HSE06+D3 run on monoclinic C3H3BrN2O3 in P21/m, +1% (001) biaxial strain finished: lattice parameter a = 6.900 Å, unit-cell edge length b = 6.455 Å, lattice constant c = 7.020 Å, density = 2.165 g/cc, mean nearest-neighbour distance = 1.270 Å, minimum first-shell distance around N = 1.221 Å